Computed values

Crystal & Symmetry & System & Method & Remark & Result \\
\hline
α-Al2O3 & R-3c & C on Al's site next to Y on Al's site, charge 0, spin 1/2, about C1 symmetry & HSE06 & - & total spin-up minus spin-down population of the Al atoms 0.04 electrons; total spin-up minus spin-down population of the C atoms 0.66 electrons; total spin-up minus spin-down population of the O atoms 0.29 electrons; total spin-up minus spin-down population of the Y atoms 0.01 electrons \\
HfSiO4 & I41/amd & Al on Si's site next to interstitial H, charge -1, spin 1/2, about C1 symmetry & DD-PBE0 on HSE06 geometries & this charge is never the stable one & total spin-up minus spin-down population of the Al atoms 0.00 electrons; total spin-up minus spin-down population of the H atoms 0.61 electrons; total spin-up minus spin-down population of the Hf atoms 0.01 electrons; total spin-up minus spin-down population of the O atoms 0.37 electrons; total spin-up minus spin-down population of the Si atoms 0.00 electrons \\
wurtzite AlN & - & defect pair of a Be-on-Al substitution and a C-on-N substitution (Be$_{\mathrm{Al}}$–C$_{\mathrm{N}}$), -1 charge state, S = 1/2, near-C3v symmetry & PBEsol on HSE06 geometries & - & total spin-up minus spin-down population of the Al atoms 0.08 electrons; total spin-up minus spin-down population of the Be atoms 0.09 electrons; total spin-up minus spin-down population of the C atoms 0.59 electrons; total spin-up minus spin-down population of the N atoms 0.24 electrons \\
baddeleyite (ZrO$_{2}$) & - & defect pair of an Al-on-Zr substitution and a Cl-on-O substitution (Al$_{\mathrm{Zr}}$–Cl$_{\mathrm{O}}$), charge state -1, total spin 1/2, O site with CN = 3 (avg. O–Zr 2.09 Å), point group ≈ C1 & PBEsol on HSE06 geometries & - & total spin-up minus spin-down population of the Al atoms 0.00 electrons; total spin-up minus spin-down population of the Cl atoms 0.01 electrons; total spin-up minus spin-down population of the O atoms 0.31 electrons; total spin-up minus spin-down population of the Zr atoms 0.68 electrons \\